VPd5Te (vanadium palladium telluride) in P4/mmm, #123, +1.5% [001] uniaxial strain by DFT-PBEsol -> unit-cell edge length a 3.858 Å, unit-cell edge length c 7.738 Å, density 10.24 g/cm3, average nearest-neighbor distance 2.727 Å, shortest V nearest-neighbour distance 2.724 Å, maximum distance from V to its first-shell neighbors 2.728 Å